First-principles data

a-InGaZnO (In:Ga:Zn = 10:1:1), In atom (bonded to 5 O; 3.80 Å from the defect) at interstitial H (charge -1; as a hydroxyl; nearest metals Ga at 2.4 Å, In at 2.6 Å, In at 2.7 Å, In at 2.7 Å and In at 3.2 Å) by HSE06 on r2SCAN geometries (remark: such values missed their lab check, which had only other elements; a learned potential made the glass; metals trap two of the electrons, and in HSE06 such forms are almost never as stable as charge +1; includes a lasting rearrangement of the glass; the sign means little, as η is near 1) -> quadrupole coupling constant C_Q of ¹¹⁵In 213 MHz